{"compound": "Ba3FeTa2O9", "space_group": "P-3m1, #164", "system": "biaxially strained by -3% in the (0001) plane", "method": "GGA-PBEsol", "mean density of states in a window of roughly ±0.4 eV centred on E_F [states/eV per atom]": 0.183, "spin polarisation of the electronic states near the Fermi level [%]": -99.88, "max. atomic spin moment m_s [μB]": 3.530, "energy relative to the unstrained structure [meV atom⁻¹]": 24.42, "average in-plane stress (σ_xx + σ_yy)/2 (tensile > 0) [GPa]": -10.11}